{"formula": "SnPbC₂Si₁₂", "sg": "R3m, No. 160", "xc": "GGA-PBEsol", "remark": "doubtful: it includes the strain energy of another functional's geometry", "ΔE_mix vs. R3m SnCSi₆ and R3m PbCSi₆ [meV/atom]": 0.232}